| compound | space group | functional | calculated band gap [eV] |
|---|---|---|---|
| InGaMoO<sub>6</sub> (indium gallium molybdenum oxide) | #102 | HSE06 | 2.4 |